Simulation summary

With DFT-r2SCAN, we obtain for an O atom (bonded to 3 In and 1 Ga; 3.48 Å from the defect) at an O vacancy (charge +2; the missing O was bonded to 3 In; nearest metals In at 2.0 Å, In at 2.3 Å, In at 2.4 Å, Ga at 3.1 Å and Ga at 3.4 Å) in amorphous multicomponent oxide with In, Ga and Zn cations in a mole ratio of 3:2:1 (remark: not checked against measurements; a learned potential made the glass; without the cell's charged background, about 0.2 eV higher per unit of positive charge; with the core hole its sign may differ) an initial-state oxygen 1s core-electron binding energy minus its mean value in the film without defects of -0.14 eV and an initial-state O 1s core-level binding energy shift relative to the same atom in the defect-free structure of -0.02 eV. Calculations on an O atom (bonded to 2 In and 2 Zn; 3.00 Å from the defect) at interstitial H (charge +1; as a hydroxyl; nearest metals Zn at 2.6 Å, In at 2.6 Å, In at 2.7 Å, In at 2.7 Å and In at 2.8 Å) in amorphous multicomponent oxide with In, Ga and Zn cations in a mole ratio of 5:1:3 with DFT-r2SCAN (remark: not checked against measurements; a learned potential made the glass; without the cell's charged background, about 0.2 eV higher per unit of positive charge; with the core hole its sign may differ) yield an initial-state oxygen 1s core-electron binding energy minus its mean value in the film without defects of 0.39 eV and an initial-state O 1s core-level binding energy shift relative to the same atom in the defect-free structure of 0.11 eV. With DFT-r2SCAN, we obtain for an O atom (bonded to 2 Ga and 1 Zn; 3.90 Å from the defect) at an O vacancy (charge +2; the missing O was bonded to 3 Ga; nearest metals Ga at 2.0 Å, Ga at 2.5 Å, Ga at 3.1 Å, Ga at 3.5 Å and Ga at 3.5 Å) in amorphous gallium zinc oxide with an atomic Ga:Zn ratio of 2:1 (remark: not checked against measurements; a learned potential made the glass; without the cell's charged background, about 0.2 eV higher per unit of positive charge; with the core hole its sign may differ) an initial-state oxygen 1s core-electron binding energy minus its mean value in the film without defects of -0.29 eV and an initial-state O 1s core-level binding energy shift relative to the same atom in the defect-free structure of -0.08 eV. Calculations on an O atom (bonded to 4 Ga; 3.03 Å from the defect) at an O vacancy (charge 0; the missing O was bonded to 3 Ga; nearest metals Ga at 1.4 Å, Ga at 1.7 Å, Ga at 2.8 Å, Ga at 3.1 Å and Ga at 3.3 Å) in amorphous indium gallium oxide with an atomic In:Ga ratio of 1:5 with DFT-r2SCAN (remark: not checked against measurements; a learned potential made the glass; includes a lasting rearrangement of the glass; with the core hole its sign may differ) yield an initial-state oxygen 1s core-electron binding energy minus its mean value in the film without defects of 0.77 eV and an initial-state O 1s core-level binding energy shift relative to the same atom in the defect-free structure of -0.11 eV. With DFT-r2SCAN, we obtain for an O atom (bonded to 2 In and 1 Ga; 2.01 Å from the defect) at interstitial H (charge -1; as a hydroxyl; nearest metals Ga at 2.5 Å, In at 2.6 Å, In at 2.7 Å, Zn at 2.8 Å and In at 2.8 Å) in amorphous multicomponent oxide with In, Ga and Zn cations in a mole ratio of 3:1:1 (remark: not checked against measurements; a learned potential made the glass; it may ionize in a larger cell; metals trap two of the electrons, and in HSE06 such forms are almost never as stable as charge +1; without the cell's charged background, about 0.2 eV higher per unit of positive charge; with the core hole its sign may differ) an initial-state oxygen 1s core-electron binding energy minus its mean value in the film without defects of 0.17 eV and an initial-state O 1s core-level binding energy shift relative to the same atom in the defect-free structure of -0.04 eV. With DFT-r2SCAN, we obtain for an O atom (bonded to 2 Ga and 1 Zn; 2.62 Å from the defect) at an O vacancy (charge 0; the missing O was bonded to 1 In and 2 Ga; nearest metals In at 1.6 Å, Ga at 1.8 Å, Ga at 2.1 Å, In at 2.9 Å and In at 3.6 Å) in amorphous In-Ga-Zn oxide (In:Ga:Zn = 2:3:1) (remark: not checked against measurements; a learned potential made the glass; with the core hole its sign may differ) an initial-state oxygen 1s core-electron binding energy minus its mean value in the film without defects of 0.06 eV and an initial-state O 1s core-level binding energy shift relative to the same atom in the defect-free structure of 0.15 eV. Calculations on an O atom (bonded to 1 Ga and 2 Zn; 3.94 Å from the defect) at an O vacancy holding one H (charge -1; as H on metal; the missing O was bonded to 4 Zn; nearest metals Zn at 1.6 Å, Zn at 1.8 Å, Zn at 1.8 Å, Zn at 2.5 Å and Zn at 3.4 Å) in amorphous gallium zinc oxide with an atomic Ga:Zn ratio of 1:5 with DFT-r2SCAN (remark: not checked against measurements; a learned potential made the glass; metals trap two of the electrons, and in HSE06 such forms are almost never as stable as charge +1; without the cell's charged background, about 0.2 eV higher per unit of positive charge; with the core hole its sign may differ) yield an initial-state oxygen 1s core-electron binding energy minus its mean value in the film without defects of -0.07 eV and an initial-state O 1s core-level binding energy shift relative to the same atom in the defect-free structure of 0.00 eV. Calculations on an O atom (bonded to 4 In; 3.62 Å from the defect) at interstitial H (charge -1; as H on metal; nearest metals Zn at 1.8 Å, In at 2.0 Å, In at 3.3 Å, In at 3.3 Å and In at 3.4 Å) in amorphous indium zinc oxide with an atomic In:Zn ratio of 5:1 with DFT-r2SCAN (remark: not checked against measurements; a learned potential made the glass; usually not the lowest form at this charge; without the cell's charged background, about 0.2 eV higher per unit of positive charge; with the core hole its sign may differ) yield an initial-state oxygen 1s core-electron binding energy minus its mean value in the film without defects of 0.19 eV and an initial-state O 1s core-level binding energy shift relative to the same atom in the defect-free structure of -0.01 eV. With DFT-r2SCAN, we obtain for an O atom (neighbours In at 2.09 Å (which has 5 O), In at 2.17 Å (5 O), In at 2.19 Å (6 O), In at 2.35 Å (6 O)) in amorphous indium zinc oxide with an atomic In:Zn ratio of 2:1 (quenched structure 7, no defects) (remark: not checked against measurements; a learned potential made the glass) an initial-state oxygen 1s core-electron binding energy minus its mean value in the film without defects of 0.48 eV. With DFT-r2SCAN, we obtain for an O atom (bonded to 3 Ga; 3.89 Å from the defect) at interstitial H (charge +1; as a hydroxyl; nearest metals Ga at 2.4 Å, Ga at 2.5 Å, Ga at 2.8 Å, Ga at 3.0 Å and Ga at 3.1 Å) in Ga2O3 (amorphous) (remark: not checked against measurements; a learned potential made the glass; includes a lasting rearrangement of the glass; without the cell's charged background, about 0.2 eV higher per unit of positive charge; with the core hole its sign may differ) an initial-state oxygen 1s core-electron binding energy minus its mean value in the film without defects of 0.12 eV and an initial-state O 1s core-level binding energy shift relative to the same atom in the defect-free structure of -0.02 eV. Calculations on an O atom (bonded to 1 In and 2 Ga; 2.74 Å from the defect) at an O vacancy holding one H (charge -1; as H on metal; the missing O was bonded to 3 Ga; nearest metals Ga at 1.9 Å, Ga at 2.2 Å, Ga at 2.5 Å, Ga at 2.5 Å and Ga at 2.9 Å) in amorphous indium gallium oxide with an atomic In:Ga ratio of 1:2 with DFT-r2SCAN (remark: not checked against measurements; a learned potential made the glass; metals trap two of the electrons, and in HSE06 such forms are almost never as stable as charge +1; includes a lasting rearrangement of the glass; without the cell's charged background, about 0.2 eV higher per unit of positive charge; with the core hole its sign may differ) yield an initial-state oxygen 1s core-electron binding energy minus its mean value in the film without defects of -0.18 eV and an initial-state O 1s core-level binding energy shift relative to the same atom in the defect-free structure of -0.02 eV. With DFT-r2SCAN, we obtain for an O atom (bonded to 2 Ga and 1 Zn; 3.60 Å from the defect) at interstitial H (charge -1; as a hydroxyl; nearest metals Zn at 2.5 Å, Ga at 2.5 Å, Zn at 2.6 Å, Ga at 2.8 Å and Ga at 3.0 Å) in amorphous gallium zinc oxide with an atomic Ga:Zn ratio of 5:1 (remark: not checked against measurements; a learned potential made the glass; metals trap two of the electrons; without the cell's charged background, about 0.2 eV higher per unit of positive charge; with the core hole its sign may differ) an initial-state oxygen 1s core-electron binding energy minus its mean value in the film without defects of -0.12 eV and an initial-state O 1s core-level binding energy shift relative to the same atom in the defect-free structure of -0.10 eV.